DFT results

According to HSE06@PBE, Na3Li3Cl4I2 (P2/m, #10) ((100) plane strained biaxially by +3%) has a computed Eg^dir of 3.723 eV.
According to GFN1-xTB (tight binding), In2Ga2AlN5 (C222_1, #20) has a polycrystalline longitudinal sound velocity of 5.153 km s⁻¹, an aggregate shear-wave velocity VS of 2.727 km s⁻¹ and a Debye temperature from elastic constants of 373.4 K.